First-principles data

## TaPt2Se2S3Te (Cm)
DFT-PBEsol results
density of states within about 0.4 eV of the Fermi level: 0.307 states/eV per atom

## Ga5P4Sb (Cm), (010) surface, 7.9 Å film
DFT-r2SCAN results
ionization energy: 5.4 eV

## (100) Ag<sub>2</sub>GeS<sub>2</sub>Se surface (Cmc2<sub>1</sub>), t<sub>film</sub> = 5.9 Å
GW (G0W0 from PBEsol) results
computed smallest direct gap: 3.139 eV

## BiF3 (Cmcm)
DFT-PBEsol results
energy of formation: -2.4 eV/atom
experimental value: BiF3 (phase not stated): formation enthalpy -211 kcal/mol (298 K)

## GaCuTa<sub>4</sub> (I422), Mn<sub>Cu</sub> defect, 1/4 substitution
HSE12 results
density of states within about 0.4 eV of the Fermi level: 0.461 states/eV per atom

## (001) Ru<sub>4</sub>YP<sub>2</sub> surface (P4<sub>2</sub>/mnm), t<sub>film</sub> = 7.5 Å
DFT-HSE06 results
work function: 4.2 eV

## (100) Zn<sub>2</sub>AgBO<sub>4</sub> surface (I-42m), t<sub>film</sub> = 11.8 Å
DFT-r2SCAN results
computed band gap: 1.0 eV

## W2TiMoSi4 (Pmm2), As substituting for Si (next to 4 Mo, 6 Si and 2 W), 1 in 16
r2SCAN+SOC results
density of states within about 0.4 eV of the Fermi level: 0.465 states/eV per atom

## Al<sub>4</sub>Pt<sub>2</sub>RhRu (P4mm), Mn<sub>Ru</sub> defect, 1/4 substitution
DFT-r2SCAN results
lattice constant a: 3.087 Å
lattice constant c: 11.62 Å
mean distance from the doped site to its 8 nearest neighbours: 2.652 Å
change in volume per atom: 0.532 %

## IrB3 (P-6m2)
DFT-PBEsol results
energy of formation: 0.0 eV/atom

## Ga<sub>2</sub>In<sub>2</sub>PSb<sub>3</sub> (Amm2)
DFT-r2SCAN results
lattice constant a: 4.345 Å
lattice constant b: 8.768 Å
lattice constant c: 12.42 Å

## LiH<sub>3</sub>NI (P2<sub>1</sub>), Ni<sub>Li</sub> defect, 1/12 substitution
rVV10 results
net spin moment of the cell: 1 μB
largest spin moment on one atom: 0.841 μB